DFT results

At the DFT (LDA) level, L12 TiRh3 shows a density of states within about 0.4 eV of the Fermi level of 0.901 states/eV per atom.